Computed values

At the r2SCAN-D4//PBE0-D3(BJ) level, the gas-phase reaction Ga(NHtBu)3 → Ga(NH2)(NHtBu)2 + Me2C=CH2 (remark: not checked against measurements) shows an activation enthalpy at 298 K (one step) of 258.9 kJ/mol.
According to ωB97M-V with measured sublimation enthalpies, the reaction MoO2(acac)2(g) + 4 NH3(g) → Mo(s) + 4 HCN(g) + 6 CO(g) + 11 H2(g) (acac: acetylacetonate) (remark: this method missed its lab check) has a reaction enthalpy at 298 K of 13.43 eV.
At the DFT-HSE06 level, the Be_Si defect in diamond cubic Si [Fd-3m] (charge -1, spin 1/2, about C3v symmetry, nucleus: Si with 4 Si at 2.36 to 2.37 Å, 3.93 Å from the atom with the most spin, mean of 3 alike) (remark: probably depends on the cell's size; the isotropic part lacks core polarization) shows an isotropic ²⁹Si hyperfine coupling a of -7.92 MHz and an axial ²⁹Si hyperfine coupling b (A∥ = a + 2b) of -4.32 MHz.
According to rev-vdW-DF2//r2SCAN+rVV10, the reaction H2(g) + CH3* → H* + CH4(g) (exchange with a surface group; the molecule's H atom bonds to the surface group's C atom, and the rest of the molecule stays on the surface) at a surface Ga atom on GaN(0001) surface with spectator H adatoms away from the reaction site (θ(H) = 3/4, H adsorbed on a neighbouring Ga atom, in-plane cell area 1.05 nm²) (remark: not checked against measurements) has an adsorption energy before reaction (negative if bound) of -0.17 eV, a reaction energy (from the separated reactants to the separated products) of -0.14 eV, a reaction energy (from the separated reactants to the adsorbed products, before desorption) of -0.40 eV and a desorption energy of the gaseous product of 0.25 eV.
According to PBE0-D3(BJ), the gas-phase reaction Li(NEt2) → Li + NEt2 has a Li-N distance to the leaving ligand in the reactant of 1.752 Å, a total Wiberg-Mayer bond order to the leaving ligand of 0.30, a relaxed force constant of the bond that breaks of 179 N/m, a Bader charge on the leaving ligand in the reactant of -0.90 e and an electronic dissociation energy to unrelaxed fragments of 234 kJ/mol.
At the DFT-PBEsol level, substitutional Ag at the Ni site of the Σ5 (310)[001] symmetric tilt grain boundary in CsCl-type NiAl (1 solute atom per 0.78 nm²) (remark: not checked against measurements) shows a Rice-Wang change in the work of separation per solute atom (negative if embrittling) (solute at its most stable site on either fracture surface) of -1.11 eV.
At the transition-state theory on rev-vdW-DF2//r2SCAN+rVV10 (no better than guessing on published processes) level, the initial uptake of tricarbonyl(1,3-cyclohexadiene)ruthenium after the inhibitor butanal (100 Pa; a full layer wherever it stays) on clean TiN(100) vs. amorphous Si3N4 (4.3 NH2/nm², 4.3 NH/nm²) (partial pressure of the precursor: 10 Pa) (remark: this method missed its lab check on sticking probabilities; first steps on ideal surfaces, not a film's selectivity; one patch of a glass that a learned potential made; the slab has a lower form; this approach missed its lab check on selectivity; uptake on TiN(100) may be too low) shows a log10 of the uptake rate on TiN(100) over that on Si3N4 (150 °C) of -44.8, a log10 of the uptake rate on TiN(100) over that on Si3N4 (250 °C) of -36.6 and a log10 of the uptake rate on TiN(100) over that on Si3N4 (350 °C) of -31.1.
At the LAK on r2SCAN geometries level, a Zn atom (bonded to 4 O; 3.97 Å from the defect) at interstitial H (charge -1; as H on metal; nearest metals Zn at 1.7 Å, In at 1.9 Å, Zn at 2.9 Å, In at 2.9 Å and In at 3.4 Å) in underdense amorphous InGaZnO4 of density 5.53 g/cm³ (remark: such values missed their lab check; a learned potential made the glass; usually not the lowest form at this charge) shows a quadrupole coupling C_Q of ⁶⁷Zn of -22.1 MHz.